Calculated properties

P_Rh at the Σ3 (111)[1-10] STGB in CsCl-type RhAl, substituting on the most compressed Rh site, one solute atom per 0.61 nm²
functional: r2SCAN meta-GGA
remark: not checked against measurements; the solute relaxes over 1 Å off that site
ΔE<sub>seg</sub> from a substitutional site in bulk RhAl (negative = attractive): -2.20 eV